Computed values

Formula & Space group & Case & Theory & Remark & Result \\
\hline
TiS2 & P-3m1 & +1.2% biaxial strain in the (0001) plane & GFN1-xTB (tight binding) & doubtful: it relaxed to a cell whose proportions differ from the given one's by over 8% & electronic density of states near the Fermi level (within about 0.2 eV) 0.404 states/eV per atom; mean Fermi speed 0.990 10⁵ m/s; E$_{strain}$ 2.148 meV atom⁻¹; mean in-plane normal stress in the tension-positive convention 1.429 GPa \\
Mo1 Se3 Ta1 Te1 & P3m1 & -1.5% [1$\bar{1}$00] uniaxial strain, lateral dimensions fixed & rev-vdW-DF2 & - & electronic density of states near the Fermi level (within about 0.2 eV) 0.650 states/eV per atom; E$_{strain}$ 2.482 meV atom⁻¹; uniaxial stress (+ tensile, − compressive) -1.951 GPa \\
Mo1 Ru6 W1 & P$\bar{6}$m2 & -1% equibiaxial strain in (0001) & DFT-PBE & - & electronic density of states near the Fermi level (within about 0.2 eV) 0.978 states/eV per atom \\
delta-tungsten mononitride & P$\bar{6}$m2 & -1.5% equibiaxial strain in (0001) & PW91 & - & electronic density of states near the Fermi level (within about 0.2 eV) 0.500 states/eV per atom; mean Fermi speed 7.297 10⁵ m/s \\
hcp elemental magnesium & P6$_{3}$/mmc & - & DFT-PBE & - & electronic density of states near the Fermi level (within about 0.2 eV) 0.407 states/eV per atom; mean Fermi speed 10.15 10⁵ m/s \\
Al1 C1 N1 Ti1 & P4/mmm & - & DFT (LDA) & - & electronic density of states near the Fermi level (within about 0.2 eV) 0.064 states/eV per atom \\
Re1 S2 Te2 V1 & P$\bar{6}$m2 & - & r2SCAN+rVV10 & - & electronic density of states near the Fermi level (within about 0.2 eV) 0.519 states/eV per atom \\
3R-NbSe2 & R3m & -4.5% biaxial strain in the (0001) plane & DFT (LDA) & - & electronic density of states near the Fermi level (within about 0.2 eV) 0.854 states/eV per atom; mean Fermi speed 2.505 10⁵ m/s \\
Si4 Ti1 Zr1 & F222 & shear strain of +1.12% between the [010] and [100] directions & vdW-DF2 & - & electronic density of states near the Fermi level (within about 0.2 eV) 0.395 states/eV per atom; E$_{strain}$ 0.492 meV atom⁻¹; shear stress component 0.843 GPa \\
L11 NiCu & - & -2.4% equibiaxial strain in (0001) & DFT (LDA) & doubtful & electronic density of states near the Fermi level (within about 0.2 eV) 0.781 states/eV per atom \\
Ru5Ir & R32 & -3% uniaxial strain along [11-20], other dimensions held & DFT-r2SCAN & - & electronic density of states near the Fermi level (within about 0.2 eV) 0.787 states/eV per atom; E$_{strain}$ 26.23 meV atom⁻¹; uniaxial stress (+ tensile, − compressive) -21.00 GPa \\
CoSe (cobalt monoselenide) & P6$_{3}$/mmc & under 8 GPa & PW91 & - & electronic density of states near the Fermi level (within about 0.2 eV) 0.825 states/eV per atom; mean Fermi speed 3.356 10⁵ m/s \\